Computed values

TaCo₂B₄ (Immm) by HSE06 → heat of formation -0.40 eV/atom
OsPdAs (F4̄3m) by optB88-vdW → heat of formation 0.31 eV/atom
ZrBiSe (Immm) by MACE-MPA-0 (machine-learned potential) → heat of formation -0.77 eV/atom
Ta₄Ni₃ (P6/mmm) by PET-OMat-S (machine-learned potential) → heat of formation -0.22 eV/atom
In₃Ga₂AlP₂As₄ (P1) by HSE06 → heat of formation -0.42 eV/atom
Pd2Sn3 (P-3m1) by WC → heat of formation -0.37 eV/atom
InAlSe2 (R3m) by AM05 → heat of formation -0.64 eV/atom
ZnNiP (F-43m) by r2SCAN → heat of formation -0.20 eV/atom
Sc4Au3In (R-3m) by HSE06 → heat of formation -0.77 eV/atom
MgZn3S3Se (R3m) by r2SCAN → heat of formation -1.11 eV/atom
Pb2CrSbO6 (C2/m) by optPBE-vdW → heat of formation -1.60 eV/atom
W₂IrRh (P4/mmm) by LDA → heat of formation -0.24 eV/atom
Hf₄V₂CN (P3̄m1) by PBEsol → heat of formation -0.49 eV/atom
CsTlZrF₆ (P312) by rSCAN (remark: doubtful: it includes the strain energy of another functional's geometry) → heat of formation -3.39 eV/atom
SnSi₃S₄Te₄ (P1) by r2SCAN+rVV10 → heat of formation -0.39 eV/atom
Ga2B2N3As (Cm) by PBEsol → heat of formation -0.29 eV/atom
HfPtGe (P6̄2m) by rev-vdW-DF2 → heat of formation -0.83 eV/atom
Ta₃Mo (P4/mmm) by HSE06 → heat of formation -0.06 eV/atom
Ba₃PtAu₂P₃ (R32) by HSE06 → heat of formation -1.04 eV/atom
Ta2MoWN4 (Amm2) by HSE06 → heat of formation -0.72 eV/atom
Ga₅Al₃Sb₂As₆ (Amm2) by TPSS (remark: doubtful: it includes the strain energy of another functional's geometry) → heat of formation -0.31 eV/atom
ZrAg₅Sb (P4/mmm) by HSE06 → heat of formation 0.20 eV/atom
Cd₂MgZnS₂Se₂ (Pm) by PBEsol → heat of formation -0.81 eV/atom
GaAlAsBi (P3m1) by LDA (remark: doubtful: it includes the strain energy of another functional's geometry) → heat of formation -0.08 eV/atom
TaCrC (P3m1) by RPA@PBEsol (remark: doubtful: it includes the strain energy of another functional's geometry) → heat of formation -0.33 eV/atom
KRbPdO₂ (C2/m) by r2SCAN → heat of formation -1.15 eV/atom
CaAgSb (F-43m) by PBEsol → heat of formation -0.66 eV/atom
Cu₂SnS₂Se (Imm2) by HSE06 → heat of formation -0.43 eV/atom
Ba2LaNbO6 (I4/m) by r2SCAN → heat of formation -3.36 eV/atom
BaNi (P6₃/mmc) by MACE-MPA-0 (machine-learned potential) → heat of formation 0.05 eV/atom
InAl₂GaPSb₃ (Cm) by PET-OMat-S (machine-learned potential) → heat of formation -0.17 eV/atom
Rb₂CsTeH (P4/mmm) by LDA → heat of formation -0.74 eV/atom